Crystal, Case, Method, Remark, Result
Cl/Si(001)-(2×1), "reaction H(g) + Cl* → HCl(g) (abstraction by a radical) at a surface Ge atom next to Ge, 2.36 nm² surface cell", HSE06-D3(BJ)//r2SCAN+rVV10 with a CCSD(T) cluster correction, r2SCAN+rVV10 missed its lab check on barriers, "activation energy from the adsorbed state 0.24 eV; ETS − E(separated reactants) 0.22 eV; barrier for the back reaction of the adsorbed products 1.39 eV; max(Ej − Ei) over all states i and later states j of the reaction path, including the desorbed state 0.26 eV"
diamond cubic Si, "substitutional Ni dopant, each chemical potential set to the energy per atom of the pure element", HSE06 hybrid DFT, a hybrid suits this metal reservoir poorly; not checked against measurements, defect formation enthalpy with the Fermi energy at midgap 2.06 eV; lowest-formation-energy charge state at midgap 0.00 e; formation energy at the VBM for charge state 0 2.06 eV; formation energy at the VBM for charge state -1 2.67 eV